tetragonal Ni3 Pt1 Si4 Y2 [P$\bar{4}$m2], neutral yttrium vacancy defect, 30 atoms/cell
functional: SG4
density of states within about 0.4 eV of the Fermi level: 0.496 states/eV per atom

HfZrTi2Pd4Cu4Al4 [I-42m]
functional: PBEsol
volume: 14.8 Å³ per atom

Ge1 Ta1 Te4, silicon dopant on a germanium site in a sheet, 1 in every 6 substituted
functional: HSE06
remark: doubtful: the cells may differ in a second way, such as a distortion that only some of them made, so their differences needn't come from the stated change
substitution energy: -0.25 eV

monoclinic Al3 Ga1 O10 Ti2 [Cm]
functional: r2SCAN
mean electron mass: 2.63 electron masses

orthorhombic Ni2 Si1 [Pmmn], (010) facet, 7.5 Å slab
functional: r2SCAN
calculated band gap: 0.00 eV
lab value: bulk Ni2 Si1 (Pnma): band gap 0 eV (metallic, no gap)

monoclinic Ag7 Al1 [C2/m], neutral antisite aluminum on the silver sublattice (next to 12 Ag), 32 atoms/cell
functional: PBEsol
density of states within about 0.4 eV of the Fermi level: 0.282 states/eV per atom

Ta1 V5 W6, (001) thin film, around 13 Å thick, {110} surface in the parent cubic setting, substitutional Ti on the outermost V sites
functional: PBEsol
calculated band gap: 0.00 eV

cubic In1 Mg3 O1 [Pm$\bar{3}$m]
functional: mBEEF
volume: 16.4 Å³ per atom

rhombohedral Li2 Mg1 N2 Zn1 [R3m], (11$\bar{2}$0) facet, 8.7 Å slab
functional: PET-OMat-S (machine-learned potential)
surface energy: 1.16 J/m²

HgZn3STe3 [Amm2], (010) surface, 8.5 Å film
functional: HSE06
electron affinity: 4.64 eV

SiC, P substituting for Si in a sheet, 6.25% P
functional: r2SCAN
electron affinity: 2.65 eV

orthorhombic Ag2 Na4 P1 Sb1 [Amm2], sulfur dopant on an antimony site, 1 in every 4 substituted
functional: MACE-MPA-0 (machine-learned potential)
substitution energy: -1.06 eV

KLiO [Cmce], (001) surface, 12.8 Å film
functional: WC
ionization potential: 3.83 eV

tetragonal Ir1 Si3 Th1 [I4mm], (100) facet, 4.2 Å slab
functional: HSE06
calculated band gap: 0.00 eV
lab value: bulk Ir1 Si3 Th1 (tI10, I4mm): band gap 0 eV (a metal, no gap)

FeIr4Al3 [P4/mmm], neutral Al vacancy (site 3 of 3), 32-atom cell
functional: r2SCAN
density of states within about 0.4 eV of the Fermi level: 0.170 states/eV per atom
spin polarisation near the Fermi level: 22.81 %
net spin moment of the cell: 17.8 μB
largest spin moment on one atom: 3.474 μB

tetragonal Cd2 Hg1 Mg1 Se4 [I$\bar{4}$2m], silver dopant on a magnesium site, 1 in every 4 substituted
functional: r2SCAN
substitution energy: 3.33 eV